First-principles data

## NiPd2Sc3 (space group P4/mmm), -3% uniaxial strain along [110], other dimensions held
HSE06 results
remark: doubtful
total energy per atom referenced to zero strain: 9.036 meV atom⁻¹

## Sc3Ir2Zn (space group P4/mmm)
HSE06 results
elastic stiffness constant C44: 96.63 GPa
Poisson's ratio (Hill): 0.235
polycrystalline longitudinal sound velocity: 5.077 km s⁻¹
transverse acoustic velocity v_T in polycrystalline form: 2.986 km s⁻¹
θ_D from elastic constants: 381.6 K

## Al4CuRh3 (space group P4/mmm)
MACE-MPA-0 (machine-learned potential) results
remark: without LO-TO splitting
maximum zone-center phonon frequency (no LO-TO splitting): 349 1/cm

## Ga3B4P7 (space group I-4m2)
LDA results
atomic volume: 14.6 Å³ per atom